Computed values

Within optB88-vdW, zinc at the copper position (site 1 of 3) in MgCu9Sn2 (R-3m, rhombohedral) (3.7% Zn doping) is found to have a mean density of states in a window of roughly ±0.4 eV centred on EF of 0.322 states/eV per atom.
Within HSEsol, Pd substituting for Pt (site 1 of 2) in D024 TiPt3 (P63/mmc) (1 in 24) is found to have a mean density of states in a window of roughly ±0.4 eV centred on EF of 0.238 states/eV per atom.
Within MGGAC, Si substituting for As in BaAg4As2 (P42/mnm) (1 in 8) is found to have a mean density of states in a window of roughly ±0.4 eV centred on EF of 0.219 states/eV per atom.
Manganese at the iridium position in CeIrIn5 (P4/mmm, tetragonal) (1 out of 4) was studied in DFT-PBEsol, where its mean density of states in a window of roughly ±0.4 eV centred on EF equals 1.195 states/eV per atom, its spin polarization near the Fermi level equals 32.23 % and its max. atomic spin moment ms equals 2.726 μ_B.
Within rev-vdW-DF2, selenium at the phosphorus position in Ba8Pd3P (R-3m, rhombohedral) (1 out of 4) is found to have a mean density of states in a window of roughly ±0.4 eV centred on EF of 0.739 states/eV per atom.
A neutral tungsten vacancy (site 3 of 3) in Hf3Ti2W3C4 (P3m1, trigonal) (48 atoms/cell) was studied in r2SCAN+SOC, where its mean density of states in a window of roughly ±0.4 eV centred on EF equals 0.674 states/eV per atom.
Within DFT-HSE06, Ti2VCN2 (I4/mmm, tetragonal) is found to have a mean density of states in a window of roughly ±0.4 eV centred on EF of 0.312 states/eV per atom.
A neutral boron vacancy (4-fold site) in YTaCo4B4 (P4/mmm, tetragonal) (40 atoms/cell) was studied in HSE12s, where its mean density of states in a window of roughly ±0.4 eV centred on EF equals 0.337 states/eV per atom.